{"compound": "SnGe", "space_group": "I-4m2", "system": "uniaxial [110] strain of +1.2%", "method": "GGA-PBE", "remark": "doubtful", "strain energy per atom [meV per atom]": 1.035}
{"compound": "NaSc2FeO6", "space_group": "R-3", "method": "PBE0", "net magnetization [μ_B/atom]": 0.30}